Computed values

O_S in free-standing monolayer penta-PdS₂ by r2SCAN+rVV10 (remark: not checked against measurements) => formation energy for q = 0, chemical potentials from O₂ gas and α-S -0.24 eV
step Ta(C₂H₅)I₄* + H* → TaI₄* + C₂H₆* on Al₃Ta(110) with Al termination by r2SCAN+rVV10//rev-vdW-DF2 (remark: the same calculation in rev-vdW-DF2 missed its lab check) => Ea relative to separately adsorbed reactants 0.74 eV
clean NiSi(010) surface (indexed in Pnma with b as the shortest axis), surface Ni atom (bonded to 4 Si, and to N of the adsorbate; level with the adsorbate-free surface's top heavy atom) beside reacted NF3 (split into N (on Ni and Si) and 3 × F (on Si)), adsorption density 0.89 nm⁻² by r2SCAN+rVV10 (remark: the thin slab distorts; the surface is metastable, as it has a lower form; other products may be lower) => Ni-Si bond length (min) 2.25 Å, distance from Ni to its farthest bonded Si neighbor 2.45 Å, length of the Ni-N bond to the adsorbed species 1.95 Å
(101)-oriented α-cristobalite SiO₂ with a single-silanol surface concentration of 4.9 × 10¹⁴ cm⁻², C atom (in C2H5Cl3Mo; bonded to 2 H, C and Mo) of the adsorbed product of the step O-MoCl4* + BEt3 → O-MoEtCl3* + BEt2Cl (earlier: MoCl5 binds at O-H and loses Cl as HCl), adsorption density 0.61 nm⁻² by HSE06 ΔSCF on r2SCAN+rVV10 geometries (remark: its lab check passed, but had no case like this; the product may have lower forms) => C 1s XPS binding energy referred to the vacuum level of the surface before adsorption and calibrated to a single measured peak 290.05 eV